Calculated properties

(Ca, Si)-codoped w-GaN with Ca on 16.7% and Si on 16.7% of cation sites, (0001) film at +2% biaxial strain, one quasi-random Ga32Ca8Si8N48 cell / r2SCAN+rVV10 / mean bond length of Ca 2.283 Å